When an O atom (bonded to 1 Ga and 3 Zn at 1.87 to 2.06 Å) in amorphous InGaZnO_x (In/Ga/Zn molar ratio 1/1/2) (quenched sample no. 7, free of defects) is calculated with r²SCAN with semicore states (remark: such values missed their lab check; a learned potential made the glass), the ¹⁷O NMR quadrupolar coupling parameter C_Q is -2.90 MHz.
We ran HSE06 on an interstitial N atom (N(i)) in rhombohedral barium titanium oxide and found that its nearest-neighbour N–O distance, charge state +5 is 1.23 Å, its nearest-neighbour N–O distance, charge state +3 is 1.25 Å, its nearest-neighbour N–O distance, charge state +2 is 1.35 Å, its nearest-neighbour N–O distance, charge state 0 is 1.30 Å and its nearest-neighbour N–O distance, charge state -1 is 1.38 Å.
When a freestanding 1.75-nm-thick (100)-oriented thin film of cobalt monosilicide (space group P213, #198) (32 atomic layers, Co/Si termination on both surfaces, each cut 0.87 Å above the next Co/Si layer, ordered N adlayer on the top surface at 5.2 atoms/nm², T = 300 K, transport along the higher-conductance in-plane <100> direction, projected onto atomic spheres) is calculated with r²SCAN (remark: magnetic here, unlike the bulk, perhaps spuriously; functionals differ widely on its moments), the relative contribution of atomic layer 6 from the top (silicon) to the ballistic conductance is 0.3 %, the relative contribution of atomic layer 7 from the top (silicon) to the ballistic conductance is 0.4 %, the relative contribution of atomic layer 8 from the top (cobalt) to the ballistic conductance is 7.0 %, the relative contribution of atomic layer 9 from the top (cobalt) to the ballistic conductance is 6.1 %, the relative contribution of atomic layer 10 from the top (silicon) to the ballistic conductance is 0.2 % and the relative contribution of atomic layer 11 from the top (silicon) to the ballistic conductance is 0.2 %.
We ran PBEsol on perovskite BaTiO3 with 3 Y for Ba and 3 Al for Ti in 8 formula units (one quasi-random cell, stress-free) (remark: not checked against measurements) and found that its total energy relative to the perovskite end members (0.625 BaTiO3 + 0.375 YAlO3) is 383.3 meV per formula unit.
When a surface Al atom (bonded to 4 O, and to N of the adsorbate; 1.7 Å below the adsorbate-free surface's top heavy atom) beside intact adsorbed Zr(NEtMe)4 on amorphous Al2O3 with 7.2 OH groups/nm² (coverage 0.45 × 10¹⁴ cm⁻²) is calculated with r²SCAN+rVV10 (remark: one small patch, and a learned potential made the glass; the surface is metastable, as it has a lower form; at best metastable, as a reacted form is lower; a bond of the surface opens), the Al-O bond length (min) is 1.83 Å, the maximum Al–O bond length is 1.97 Å and the r(Al_surf–N_ads) is 1.96 Å.
We ran r²SCAN on H at an interstitial site in amorphous In-W-Zn oxide (In:W:Zn = 3:1:2 at. ratio) (155-atom supercell, sample 3) (remark: a learned potential made the glass; not checked against measurements) and found that its mean ΔE over all O sites (reference: most stable form found), charge +1 is 0.84 eV and its σ(E) across all O sites at charge +1 is 0.36 eV.
We ran RPBE on r²SCAN+rVV10 geometries on one Zr atom on free-standing monolayer 1T-PtSe2 with one Pt vacancy (remark: the same calculation in r2SCAN+rVV10 missed its lab check; may not be converged; the atom pulls one of the sheet's from its place) and found that its saddle-point energy for permeation relative to the free atom is -5.46 eV and its energy of the penetration transition state referenced to the adatom on the pristine sheet is -2.17 eV.
When InAlP2 (P-4m2) with Mg on 12.5% of the In sites (1.4×10²¹ cm⁻³) (ordered alloy, periodic array of neutral dopants, at the undoped r2SCAN lattice, no spin-orbit coupling) is calculated with r²SCAN (remark: the same calculation in HSE06 missed its lab check), the optical effective mass along c of the undoped host in the rigid-band approximation at the same hole concentration is 0.723 m_0 and the rigid-band in-plane (⊥ c) optical effective mass of the undoped host at the same hole density is 0.680 m_0.
When S bound to the Si vacancy in titanium disilicide (space group Fddd, #70) is calculated with r²SCAN+rVV10 on rescaled r²SCAN geometries (remark: not checked against measurements; the lowest interstitial has a host atom off its site, which may take a high barrier to reach), the log10 of the vacancy concentration per host atom required to trap 50% of the S at 800 °C is -23.7.
When a surface Si atom (bonded to 3 Ge, and to C of the adsorbate; 0.4 Å below the adsorbate-free surface's top heavy atom) beside reacted ZnEt2 (split into C2H5Zn (on Ge) and C2H5 (on Si)) on bare Si0.5Ge0.5(100), with buckled dimers (p(2×2)) (coverage 0.82 per nm²) is calculated with r²SCAN+rVV10 (remark: one random arrangement of the alloy; other products may be lower), the Si-Ge bond length (min) is 2.41 Å, the maximum Si–Ge bond length is 2.45 Å and the r(Si_surf–C_ads) is 1.89 Å.
When a Zn atom (neighbours O at 1.95, 1.98, 1.98 and 1.98 Å; nearest metal Zn at 2.96 Å; 3.92 Å from the defect) at an O vacancy (charge +1; the missing O was bonded to 2 Ga and 1 Zn; nearest metals Ga at 1.7 Å, Ga at 1.8 Å, Zn at 2.1 Å, Zn at 3.1 Å and Ga at 3.3 Å) in amorphous Ga-Zn oxide (Ga:Zn = 2:1) is calculated with r²SCAN (remark: a learned potential made the glass; this form is never the stable one in HSE06), the integrated s spin density within the atom's PAW sphere is 0.005 electrons, the p-electron spin moment of the atom within its PAW sphere is 0.004 electrons and the d component of the site-projected spin magnetisation (PAW sphere) is 0.002 electrons.
When a metal with a share of the trapped electrons at an O vacancy holding one H (charge -1; with two electrons trapped on metals) in a-In-Zn-O (cation ratio In:Zn = 1:1) is calculated with LAK ΔSCF on r²SCAN geometries (remark: not checked against measurements; a learned potential made the glass; most sites may ionize in a larger cell; most sites are probably less stable than at charge +1), the Zn 2p binding energy shift scatter (1σ, 7 sites where the selected atom is Zn) is 0.34 eV.